{"formula": "copper(I) gallium oxide", "sg": "No. 107", "case": "at 8 GPa", "xc": "r2SCAN+D3(BJ)", "remark": "doubtful: the average over energy may be far from the value at the Fermi level itself, and can even change the other way", "density of states N(E) averaged over approximately E_F ± 0.2 eV [states/eV per atom]": 0.318}
{"formula": "AsBiGa2", "sg": "No. 115", "case": "at 1.5 GPa", "xc": "PBEsol", "density of states N(E) averaged over approximately E_F ± 0.2 eV [states/eV per atom]": 0.404, "mean Fermi velocity ⟨v_F⟩ [10⁵ m/s]": 10.29}
{"formula": "CPtSiSn", "sg": "No. 156", "case": "at 9 GPa", "xc": "LDA", "density of states N(E) averaged over approximately E_F ± 0.2 eV [states/eV per atom]": 0.304}
{"formula": "HfN4Nb2Ti", "sg": "No. 10", "xc": "rev-vdW-DF2", "density of states N(E) averaged over approximately E_F ± 0.2 eV [states/eV per atom]": 0.397}
{"formula": "D022 NbPd3", "sg": "No. 139", "xc": "revTPSS", "density of states N(E) averaged over approximately E_F ± 0.2 eV [states/eV per atom]": 0.458, "mean Fermi velocity ⟨v_F⟩ [10⁵ m/s]": 4.649}
{"formula": "CoRuSi4", "sg": "No. 166", "case": "at 8 GPa", "xc": "PBEsol", "density of states N(E) averaged over approximately E_F ± 0.2 eV [states/eV per atom]": 0.344}
{"formula": "CaCu5-type lanthanum pentanickel", "xc": "r2SCAN+rVV10", "density of states N(E) averaged over approximately E_F ± 0.2 eV [states/eV per atom]": 0.690, "spin polarization near the Fermi level [%]": -55.51, "largest local magnetic moment (spin contribution) [Bohr magnetons]": 0.429}
{"formula": "C2TaTi", "sg": "No. 187", "xc": "SCAN", "density of states N(E) averaged over approximately E_F ± 0.2 eV [states/eV per atom]": 0.285, "mean Fermi velocity ⟨v_F⟩ [10⁵ m/s]": 6.153}
{"formula": "CrVTe4", "sg": "P2/m", "xc": "LDA", "density of states N(E) averaged over approximately E_F ± 0.2 eV [states/eV per atom]": 0.790, "spin polarization near the Fermi level [%]": 67.39, "largest local magnetic moment (spin contribution) [Bohr magnetons]": 2.567}
{"formula": "zirconium(IV) selenide", "sg": "No. 225", "xc": "PBEsol", "remark": "doubtful", "density of states N(E) averaged over approximately E_F ± 0.2 eV [states/eV per atom]": 0.523}
{"formula": "CdCrSe2", "sg": "No. 160", "xc": "LDA", "density of states N(E) averaged over approximately E_F ± 0.2 eV [states/eV per atom]": 0.509, "mean Fermi velocity ⟨v_F⟩ [10⁵ m/s]": 3.084, "spin polarization near the Fermi level [%]": 100, "largest local magnetic moment (spin contribution) [Bohr magnetons]": 3.688}
{"formula": "Pb", "sg": "I41/amd", "xc": "LDA", "density of states N(E) averaged over approximately E_F ± 0.2 eV [states/eV per atom]": 0.605, "mean Fermi velocity ⟨v_F⟩ [10⁵ m/s]": 11.89}
{"formula": "MnSe", "sg": "P63/mmc", "xc": "PBEsol", "remark": "not the ground state", "density of states N(E) averaged over approximately E_F ± 0.2 eV [states/eV per atom]": 0.789, "mean Fermi velocity ⟨v_F⟩ [10⁵ m/s]": 3.854, "spin polarization near the Fermi level [%]": -8.74, "largest local magnetic moment (spin contribution) [Bohr magnetons]": 3.609}
{"formula": "NbS2Se2W", "sg": "No. 187", "xc": "r2SCAN", "density of states N(E) averaged over approximately E_F ± 0.2 eV [states/eV per atom]": 0.431}
{"formula": "GeSiTa2", "sg": "No. 25", "case": "+0.5% strain applied along the [010] axis", "xc": "PBEsol", "density of states N(E) averaged over approximately E_F ± 0.2 eV [states/eV per atom]": 0.358, "mean Fermi velocity ⟨v_F⟩ [10⁵ m/s]": 6.990, "strain energy [meV/atom]": 0.223, "tension-positive uniaxial stress [GPa]": 0.895}
{"formula": "Co2Pd", "sg": "No. 164", "xc": "PBE", "density of states N(E) averaged over approximately E_F ± 0.2 eV [states/eV per atom]": 0.806, "mean Fermi velocity ⟨v_F⟩ [10⁵ m/s]": 3.968, "spin polarization near the Fermi level [%]": -58.77, "largest local magnetic moment (spin contribution) [Bohr magnetons]": 1.794}
{"formula": "Sn", "sg": "Pm-3m", "xc": "PBEsol", "density of states N(E) averaged over approximately E_F ± 0.2 eV [states/eV per atom]": 0.602, "mean Fermi velocity ⟨v_F⟩ [10⁵ m/s]": 13.08}
{"formula": "AuPb2Sn2", "sg": "Ccc2", "case": "+2% biaxial strain in the (001) plane", "xc": "LDA", "density of states N(E) averaged over approximately E_F ± 0.2 eV [states/eV per atom]": 0.549}
{"formula": "Co2Zr", "sg": "No. 227", "case": "+1.5% (001) biaxial strain, out-of-plane dimension fixed", "xc": "PBE", "density of states N(E) averaged over approximately E_F ± 0.2 eV [states/eV per atom]": 1.299}
{"formula": "L10 NiFe", "sg": "P4/mmm", "case": "-1% biaxial strain in the (001) plane", "xc": "PBE", "density of states N(E) averaged over approximately E_F ± 0.2 eV [states/eV per atom]": 0.622, "mean Fermi velocity ⟨v_F⟩ [10⁵ m/s]": 4.752, "spin polarization near the Fermi level [%]": -46.66, "largest local magnetic moment (spin contribution) [Bohr magnetons]": 2.800, "strain energy [meV/atom]": 2.137, "mean biaxial stress (tension positive) [GPa]": -3.202, "observed": "unstrained Fe0.5Ni0.5 (alloy, Fm-3m): ordered moment = 2.54 μB (single crystal, for Fe, 300 K, disordered, neutron scattering)"}
{"formula": "Hf2N3Ta", "sg": "No. 187", "xc": "PBEsol", "density of states N(E) averaged over approximately E_F ± 0.2 eV [states/eV per atom]": 0.569}
{"formula": "TaNbC2", "sg": "P-6m2", "xc": "PBE", "density of states N(E) averaged over approximately E_F ± 0.2 eV [states/eV per atom]": 0.460}
{"formula": "AgCuPtSn", "sg": "No. 216", "xc": "PBE", "density of states N(E) averaged over approximately E_F ± 0.2 eV [states/eV per atom]": 0.355, "mean Fermi velocity ⟨v_F⟩ [10⁵ m/s]": 9.336}
{"formula": "O6PbRu2Sr", "sg": "No. 44", "xc": "PBE", "density of states N(E) averaged over approximately E_F ± 0.2 eV [states/eV per atom]": 0.469, "spin polarization near the Fermi level [%]": -36.33, "largest local magnetic moment (spin contribution) [Bohr magnetons]": 1.292}
{"formula": "C2CoLu2Rh", "sg": "No. 47", "case": "under biaxial strain of -0.75% in the (100) plane", "xc": "PBEsol", "density of states N(E) averaged over approximately E_F ± 0.2 eV [states/eV per atom]": 0.514, "strain energy [meV/atom]": 2.055, "mean biaxial stress (tension positive) [GPa]": -3.120}
{"formula": "C5Ta3Ti2", "sg": "No. 12", "case": "+1.5% strain applied along the [010] axis", "xc": "PBEsol", "density of states N(E) averaged over approximately E_F ± 0.2 eV [states/eV per atom]": 0.300, "strain energy [meV/atom]": 4.525, "tension-positive uniaxial stress [GPa]": 9.624}
{"formula": "L12 FePt3", "sg": "Pm-3m", "xc": "PBE", "remark": "not the ground state", "density of states N(E) averaged over approximately E_F ± 0.2 eV [states/eV per atom]": 1.097, "spin polarization near the Fermi level [%]": -38.62, "G_VRH [GPa]": 87.58, "aggregate Young's modulus Y (VRH) [GPa]": 232.9, "second-order elastic constant C11 [GPa]": 316.6, "second-order elastic constant C12 [GPa]": 183.9}
{"formula": "AgCu2Sn", "sg": "No. 187", "case": "under biaxial strain of +1.6% in the (0001) plane", "xc": "WC", "density of states N(E) averaged over approximately E_F ± 0.2 eV [states/eV per atom]": 0.414, "mean Fermi velocity ⟨v_F⟩ [10⁵ m/s]": 9.283}
{"formula": "CN2Ti2Zr", "sg": "No. 139", "case": "-4.5% (110) biaxial strain, out-of-plane dimension fixed", "xc": "PBEsol", "density of states N(E) averaged over approximately E_F ± 0.2 eV [states/eV per atom]": 0.338, "strain energy [meV/atom]": 109.6, "mean biaxial stress (tension positive) [GPa]": -41.73}
{"formula": "Ga3As2Sb", "sg": "P3m1", "case": "on the lattice of In3As2Sb", "xc": "PBEsol", "remark": "doubtful", "density of states N(E) averaged over approximately E_F ± 0.2 eV [states/eV per atom]": 0.067}
{"formula": "PtAs2", "sg": "I4/mmm", "xc": "PBE+D3(BJ)", "density of states N(E) averaged over approximately E_F ± 0.2 eV [states/eV per atom]": 0.452, "mean Fermi velocity ⟨v_F⟩ [10⁵ m/s]": 6.903}
{"formula": "C4MoZr3", "sg": "No. 12", "case": "uniaxial strain ∥ [001]: +4.5%, transverse dimensions constant", "xc": "PBEsol", "density of states N(E) averaged over approximately E_F ± 0.2 eV [states/eV per atom]": 0.372, "strain energy [meV/atom]": 34.13, "tension-positive uniaxial stress [GPa]": 19.56}